DFT results

At the r²SCAN level, the (110) surface plane of tetragonal Ca2N2Sn (space group P42/mbc) shows a work function of 3.51 eV.

At the HSE level, monoclinic CrO5V2 (space group C2/c) shows a computed band gap of 1.17 eV.

At the r²SCAN level, rhombohedral Au7Ba12Sr (space group R-3) shows a bulk modulus of 16 GPa.

At the r²SCAN+rVV10 level, hexagonal Ge3O9Sb2 (space group P63/m) shows a shear modulus of 30 GPa and a Young's modulus of 74 GPa.

At the r²SCAN+rVV10 level, monoclinic PdSO3 (palladium sulfite) (space group C2/m) shows a density of 4.40 g/cm³, an energy above competing phases of 181 meV/atom and a cohesive energy of 4.07 eV/atom.

At the r²SCAN level, the (116) surface plane of tetragonal ScSn2 (space group I41/amd) shows a surface energy of 0.80 J/m2.

According to r²SCAN+rVV10, the (001) surface plane of monoclinic Al2Ba2Mg15 (space group C2/m) (terminated at a different atomic plane) has a work function of 3.32 eV.

According to HSE, monoclinic Ca2N8Si5 (space group Cc) has a net moment of 0.00 μB/atom.

According to r²SCANh, monoclinic IrLaO4 (space group P21/c) has a computed band gap of 1.00 eV.

According to r²SCAN+rVV10, Cs2Bi4Se7 (space group P21/m) has a volume of 33.1 Å³/atom.

According to r²SCAN, Mn7AuN2 (space group P4/mmm) has a density of 7.93 g/cm³, an energy above competing phases of -7 meV/atom, a cohesive energy of 3.97 eV/atom and a states at Fermi level of 0.28 per eV per atom.

At the a search for hops corrected in HSE06 (with a learned potential, which alone relaxed some or all structures) level, double perovskite strontium nickel tungstate (space group I4/m) shows a migration barrier for interstitial Cu along the easiest path, by HSE06 of 0.622 eV.